Simulation summary

[DFT (r2SCAN)] Ti6Sn2O in P-3m1 (remark: the magnetic order is undecided): maximum on-site magnetic moment = 0.24 Bohr magnetons, μ_0M_s = 0.00 T, modulus of the electron spin polarization P(E_F) = 0.00 %, ferromagnetic stabilization energy relative to the lowest competing magnetic order = -2 meV per magnetic atom
[DFT (r2SCAN)] TiNbO4 in I41md, (100) surface: workfunction = 4.5 eV
[DFT (r2SCAN)] AgScO2 in P63/mmc, (10-10) surface: surface energy γ = 0.9 J m-2
[Boltzmann equation in PET-MAD, on a structure that the potential relaxed and DFT didn't] AgAlO2 in R-3m, temperature: 300: mean phonon thermal conductivity κ_ph at 300 K from the Peierls-Boltzmann equation with a learned interatomic potential = 44.91 W/mK, highest principal lattice thermal conductivity at 300 K from the Peierls–Boltzmann equation with a machine-learned force field = 47.65 W/mK, lattice contribution to the thermal conductivity at 300 K, minimized over direction (Boltzmann equation, ML interatomic potential) = 39.41 W/mK, max-to-min anisotropy ratio of the phonon thermal conductivity at 300 K from BTE calculations with a machine-learned force field = 1.21, MLIP-BTE average κ_lat at 300 K with no isotope scattering = 45.60 W/mK, average fractional linewidth Γ/ω at T = 300 K from the phonon BTE with an ML potential = 0.83 %
[hybrid DFT (HSE06)] MgIn3GeP5 in C222_1: E_f = -0.3 eV/atom
[hybrid DFT (HSE06)] CoAsS in Pmn21: computed bandgap = 0.8 eV [measured: CoAsS (cobaltite, Pca21): band gap = 0.75 eV (298 K)]
[r2SCAN+rVV10] ordered AgCu2TaTe0.5Se3.5 in Pm: ρ = 6.42 g/cm^3, formation energy ΔE_cp relative to the most competing phases = 28 meV per atom, cohesive energy = 4.30 eV/atom
[HSEsol] Li3Au5S4 in R-3m: atomic volume = 19 Å³ per atom
[G₀W₀@r2SCAN] zinc-blende RuC: computed minimum direct gap minus fundamental gap from G0W0, excluding exciton binding = 0.36 eV
[DFT (r2SCAN)] KLi2Ba3Cu2Po2Te6 in Cmm2, wavelength: 633, thickness: 10: variation of reflectance R with polarisation at 633 nm = 11 points, a* − b* = 27
[DFT (r2SCAN)] Ca2MgSiF2 (10-10) in P6_3/mmc: surface energy γ = 0.6 J m-2
[r2SCAN+D4] HfCl in P4/nmm, (001) surface: workfunction = 4.2 eV